Within r2SCAN+rVV10, RbAlBr₄ (rubidium aluminum bromide) (Pnma) is found to have an unsigned quadrupole coupling constant (QCC) of Al of 0.937 MHz and a highest NQR transition frequency for Al of 0.260 MHz.
AuSn₃P (gold tin phosphide) (P2₁/m) was studied in r2SCAN+rVV10, where its absorption cross section per unit volume of a small sphere in water from 400 to 700 nm equals 15 μm²/μm³ and its absorption cross section per unit volume of a small sphere in water from 700 to 1350 nm equals 4.2 μm²/μm³.
Within DFT-r2SCAN, CIn₄N₃Ti₈ (P-3m1) is found to have an electric field gradient Vzz at C of 0.23 ×10²¹ V/m² and a (Vxx − Vyy)/Vzz at the C site of 0.00.
Within r2SCAN+U, hexagonal F₃NiTl is found to have a calculated E_gap of 4.18 eV.